Computed values

We ran r²SCAN on orthorhombic CaB2C6 [Fmm2] and found that its ρ_calc is 2.16 g/cm^3, its cohesive energy E_c is 6.90 eV per atom and its DOS at the Fermi level is 0.01 per eV per atom.

We ran r²SCAN on triclinic Y4Th2HfO12 [P-1] and found that its ρ_calc is 7.25 g/cm^3 and its cohesive energy E_c is 7.57 eV per atom.

We ran r²SCAN+rVV10 on monoclinic RbAu2Br7 [C2/c] and found that its ρ_calc is 5.37 g/cm^3, its E_hull (compound itself excluded from the hull) is 28 meV atom⁻¹ and its cohesive energy E_c is 2.44 eV per atom.

When Os2MnSb [Fm-3m] is calculated with r²SCAN, the ρ_calc is 15.22 g/cm^3, the E_hull (compound itself excluded from the hull) is 319 meV atom⁻¹, the cohesive energy E_c is 5.30 eV per atom and the DOS at the Fermi level is 0.39 per eV per atom.

When tetragonal CaTcAsH [P4/nmm] is calculated with r²SCAN, the ρ_calc is 5.50 g/cm^3, the cohesive energy E_c is 4.06 eV per atom and the DOS at the Fermi level is 0.307 per eV per atom.

When Cs3CuS2 [R-3c] is calculated with r²SCAN+rVV10, the ρ_calc is 3.84 g/cm^3, the E_hull (compound itself excluded from the hull) is -13 meV atom⁻¹ and the cohesive energy E_c is 3.20 eV per atom.

We ran GGA-PBE on orthorhombic Y3Pt4Ga4 [Immm] and found that its ρ_calc is 10.35 g/cm^3, its E_hull (compound itself excluded from the hull) is -6 meV atom⁻¹, its cohesive energy E_c is 5.14 eV per atom and its DOS at the Fermi level is 0.58 per eV per atom.

When orthorhombic LaGaSb2 [C222_1] is calculated with GGA-PBE, the ρ_calc is 6.66 g/cm^3, the E_hull (compound itself excluded from the hull) is 18 meV atom⁻¹, the cohesive energy E_c is 3.76 eV per atom and the DOS at the Fermi level is 0.28 per eV per atom.